DFT results

When a Mo atom (bonded to 5 S at 2.35 to 2.40 Å; 2.4 Å from the defect's centre; 3.0 Å into the monolayer MoS2 from the other interface) at an S vacancy (charge -1; spin moment 1 μB; 1.5 Å into the monolayer MoS2 from the interface) in a stack of amorphous HfO₂ on single-layer MoS₂ is calculated with PBEsol ΔSCF on HSE06+D3(BJ) geometries (remark: atoms' shifts narrowly missed their lab check; one small model of the interface), the initial-state part of the Mo 3d shift (relative to the mean line inside the monolayer MoS2 without the defect) is -0.74 eV and the final-state (screening) part of the Mo 3d shift (relative to the mean line inside the monolayer MoS2 without the defect) is -0.08 eV.